Simulation summary

formula; space group; system; theory; result
CoNi2Zn; R-3m; (10-10) surface, 3.6 Å film; DFT-r2SCAN; work function 4.66 eV
Y2OBr2; C2/m; 2D sheet, 2 layers; r2SCAN+D3(BJ); cleavage energy 0.23 J/m²